First-principles data

r2SCAN+rVV10 run on restructured a-InGaZnO4 with OH groups after adsorption of 6.9 HCl molecules per nm², surface area of 1.16 nm² per cell (remark: a rebuilt layer, which a real surface needn't reach; one patch of a glass that a learned potential made) finished: mean net atomic charge (Bader) before modification, surface Ga that gains 1 added Cl neighbors = 1.92 e, average Bader charge on surface Ga atoms with 1 added Cl, after surface modification = 1.89 e, average backbond length to O before the modification for surface Ga bound to 1 of the added Cl (intact backbonds only) = 1.843 Å, avg. Ga-O back bond length, modified surface, intact bonds, surface Ga with 1 added Cl = 1.860 Å
scalar-relativistic r2SCAN run on isolated neutral S–Ti atom pair, lowest state identified, spin-unrestricted SCF (remark: spin-contaminated, so the true ground state's may differ) finished: 2M_S at R = 0.5 Å = 0.00, 2M_S at R = 0.7 Å = 0.00
transition-state theory on optB88-vdW//r2SCAN+rVV10 (no better than guessing on published processes) run on clean (100) surface of copper in comparison with amorphous SiO2 bearing 4.1 OH per square nanometer, initial uptake of tetrakis(ethylmethylamido)hafnium with no inhibitor, under 10 Pa of precursor (remark: r2SCAN+rVV10 missed its lab check on sticking probabilities; first steps on ideal surfaces, not a film's selectivity; one patch of a glass that a learned potential made; the limits are for a further step that takes 1 s or no time; the slab has a lower form; this approach missed its lab check on selectivity; uptake on SiO2 may be too high) finished: lower bound on log10(r_uptake on Cu(100) / r_uptake on SiO2) at 250 °C = -2.0, lower bound on log10(r_uptake on Cu(100) / r_uptake on SiO2) at 350 °C = -4.3, orders of magnitude by which uptake on Cu(100) is faster than on SiO2 at 250 °C, upper limit = 0.0, orders of magnitude by which uptake on Cu(100) is faster than on SiO2 at 350 °C, upper limit = -0.5
r2SCAN on r2SCAN+rVV10 geometries run on clean TiN(100), surface Ti atom (bonded to 5 N, and to P of the adsorbate; 0.1 Å below the adsorbate-free surface's top heavy atom) beside intact adsorbed PH3, at a coverage of 0.86/nm² finished: net Bader charge of the titanium atom in the ground state = 1.79 e, QTAIM charge of Ti in the presence of the core hole, including the hole's charge = 1.41 e